With DFT-HSE06, we obtain for Rh2RuAl4 (R3m) (+2% biaxial strain in the (0001) plane) an E(ε) − E(0) of 10.17 meV/atom and an average in-plane stress (σ_xx + σ_yy)/2 (tensile > 0) of 5.300 GPa.
Calculations on Co₈RhPt (P4/m, tetragonal) (+3% biaxial strain in the (001) plane, other dimensions held) with SevenNet-l3i5 (machine-learned potential) yield an E(ε) − E(0) of 22.89 meV/atom and an average in-plane stress (σ_xx + σ_yy)/2 (tensile > 0) of 9.847 GPa.